Computed values

Formula & Symmetry & Case & Theory & Remark & Result \\
\hline
NiZn2Si & I4/mmm & - & r²SCAN+rVV10 & - & density of states within about 0.2 eV of the Fermi level 0.375 states/eV per atom; mean Fermi velocity 7.015 10⁵ m/s \\
TaPd6Zn & P4/mmm & - & MS-B86bl & - & calculated band gap 0.0 eV \\
B2 RuAl & Pm-3m & +3% shear strain between [001] and [110] & r2SCAN & without LO-TO splitting & highest zone-center phonon 344 cm-1 \\
VFeIrPt intermetallic & Pmmm & - & PBEsol & doubtful & formation energy -0.4 eV/atom \\
HfTaNbC$_3$ (hafnium tantalum niobium carbide) & P3m1 & - & PBEsol & - & density of states within about 0.2 eV of the Fermi level 0.291 states/eV per atom; shear modulus (Hill average) 218.8 GPa; Young's modulus (Hill average) 529.2 GPa; elastic constant C11 580.1 GPa; elastic constant C12 141.4 GPa; elastic constant C13 184.9 GPa \\
SrZn$_2$Ge$_2$ (strontium zinc germanide) & P$\bar{3}$m1 & - & PBEsol & - & density of states within about 0.2 eV of the Fermi level 0.508 states/eV per atom; Drude plasma energy (mean over directions) 4.789 eV; Drude plasma energy (in the basal plane) 5.239 eV; Drude plasma energy (along c) 3.732 eV; resistivity times mean free path, ρλ (mean over directions) 13.82 10⁻¹⁶ Ω m²; resistivity times mean free path, ρλ (in the basal plane) 11.41 10⁻¹⁶ Ω m² \\
Ag$_2$CaSnS$_4$ (silver calcium tin sulfide) & I$\bar{4}$2m & - & r2SCAN & - & density 4.077 g/cm³; mean distance to the nearest neighbour 2.487 Å; lattice constant a 6.169 Å; lattice constant c 10.76 Å; mean distance from the Ca site to its 4 nearest neighbours 2.759 Å \\
Ga$_2$S$_2$Se & Imm2 & - & PBEsol & - & calculated smallest direct gap 0.706 eV \\